Calculated properties

r2SCAN predicts that MoSi₂ (molybdenum disilicide) [I4/mmm] (C11b structure, uniaxial [001] tension superimposed on a constant hydrostatic tensile stress of 2 GPa, other stress components relaxed, stress and strain relative to the hydrostatic state) (remark: past the first instability in r2SCAN) has a d(Mo–Si) of the most stretched bond at tensile strain ε = 10% of 2.933 Å, a d(Mo–Si) of the most stretched bond at tensile strain ε = 12.5% of 3.018 Å, a d(Mo–Si) of the most stretched bond at tensile strain ε = 15% of 3.106 Å, a d(Mo–Si) of the most stretched bond at tensile strain ε = 17.5% of 3.197 Å, a d(Mo–Si) of the most stretched bond at tensile strain ε = 20% of 3.292 Å and a d(Mo–Si) of the most stretched bond at tensile strain ε = 22.5% of 3.394 Å.
transition-state theory on RPBE//r²SCAN+rVV10 gives the reaction SiH4(g) → SiH3* + H* (dissociative adsorption) at the two atoms of one dimer (bare Ge and bare Ge) on clean germanium (001) surface with a 2×1 reconstruction (lateral cell area of 2.56 nm²) (remark: r2SCAN+rVV10 missed its lab check on barriers) a log rate (base 10, s⁻¹ per free site) with the gas at 1 Torr as the initial state, at 300 °C of -3.7, a log rate (base 10, s⁻¹ per free site) with the gas at 1 Torr as the initial state, at 400 °C of -2.7 and a log rate (base 10, s⁻¹ per free site) with the gas at 1 Torr as the initial state, at 500 °C of -1.9.